Compound  System  Method  Remark  Transition level above valence band of amorphous ZrO2 (+1/0) [eV]
O vacancy in the vicinity of the a-Al2O3/a-ZrO2 interface  a-Al2O3 side, 0.1 Å from interface 1, local coordination 2 Al + 1 Zr  r2SCAN meta-GGA  one site in one model; a metastable level in HSE06; the same calculation in HSE06 missed its lab check  2.70